Calculated properties

intermetallic RuAu (space group P-6m2)
functional: GGA-PBEsol
frequency of the lowest Γ-point optical mode (negative values denote imaginary frequencies): 103.0 cm⁻¹

intermetallic LuAu2 (space group I4/mmm)
functional: PET-OMAD-S (machine-learned potential)
remark: without LO-TO splitting
highest phonon wavenumber at q = 0 (without LO–TO splitting): 123 cm⁻¹

AuBaAs (space group P-6m2)
functional: MS2
D(E) averaged from about 0.2 eV below to about 0.2 eV above E_F: 0.240 states/eV per atom
mean Fermi speed: 2.711 10⁵ m/s

ZrSiC2 (space group R3m)
functional: DFT-LDA
harmonic mean of the directional hole effective masses: 0.741 m_0